Computed values

Task: estimate the HSE result for SrCoIrO6 (space group P312).
Answer: size of the largest magnetic moment inside any iridium atomic sphere 0.71 μ_B and size of the largest magnetic moment inside any oxygen atomic sphere 0.22 μ_B

Q: What does HSE give for BaAgCoF6 (space group P1)?
A: The size of the largest magnetic moment inside any cobalt atomic sphere is 3.17 μ_B and the size of the largest magnetic moment inside any fluorine atomic sphere is 0.14 μ_B.

Task: estimate the HSE result for Ca2Ta2VO8 (space group C2/c).
Answer: size of the largest magnetic moment inside any vanadium atomic sphere 2.24 μ_B

Task: estimate the HSE result for AlAgKF6 (space group C2, No. 5).
Answer: size of the largest magnetic moment inside any silver atomic sphere 0.64 μ_B

Task: estimate the HSE result for Mo2MnKO8 (space group P-1, No. 2).
Answer: size of the largest magnetic moment inside any manganese atomic sphere 3.29 μ_B

Q: What does HSE give for FeHo7I12 (space group R-3, No. 148) (remark: 4f moments left out)?
A: The size of the largest magnetic moment inside any iron atomic sphere is 1.39 μ_B and the size of the largest magnetic moment inside any holmium atomic sphere is 0.11 μ_B.

Q: What does HSE give for ZnCuBa2O4 (space group P4/mmm, No. 123)?
A: The size of the largest magnetic moment inside any copper atomic sphere is 0.66 μ_B.

Q: What does HSE give for Bi3Mn4O12(NO3) (space group P312)?
A: The size of the largest magnetic moment inside any manganese atomic sphere is 2.57 μ_B.
As measured, Bi3Mn4O12(NO3) (phase not stated) has an ordered moment of 1.8 μB (for Mn, 3 K, field-induced antiferromagnetic order at 10 T; no long-range order in zero field, neutron powder diffraction).

Task: estimate the HSE result for K2ClF6 (space group C2/m, No. 12).
Answer: size of the largest magnetic moment inside any fluorine atomic sphere 0.28 μ_B and size of the largest magnetic moment inside any chlorine atomic sphere 0.24 μ_B

Task: estimate the HSE result for FeCuYBaO5 (space group P4mm, No. 99).
Answer: size of the largest magnetic moment inside any iron atomic sphere 3.76 μ_B, size of the largest magnetic moment inside any copper atomic sphere 0.68 μ_B and size of the largest magnetic moment inside any oxygen atomic sphere 0.22 μ_B

Q: What does HSE give for PaNiF6 (space group Fm-3m, No. 225)?
A: The size of the largest magnetic moment inside any nickel atomic sphere is 1.77 μ_B and the size of the largest magnetic moment inside any protactinium atomic sphere is 0.81 μ_B.

Q: What does HSE give for VCrO5 (space group Pnma, No. 62)?
A: The size of the largest magnetic moment inside any vanadium atomic sphere is 0.68 μ_B and the size of the largest magnetic moment inside any oxygen atomic sphere is 0.11 μ_B.

Q: What does HSE give for NiTiMoO6 (space group P42nm)?
A: The size of the largest magnetic moment inside any nickel atomic sphere is 1.70 μ_B.

Task: estimate the HSE result for CrK2OF5 (space group Cmcm, No. 63).
Answer: size of the largest magnetic moment inside any chromium atomic sphere 0.95 μ_B and size of the largest magnetic moment inside any oxygen atomic sphere 0.28 μ_B

Task: estimate the HSE result for Li4CrPaO6 (space group C2).
Answer: size of the largest magnetic moment inside any chromium atomic sphere 2.44 μ_B

Task: estimate the HSE result for inverse spinel nickel gallate (space group Imma, No. 74).
Answer: size of the largest magnetic moment inside any nickel atomic sphere 1.69 μ_B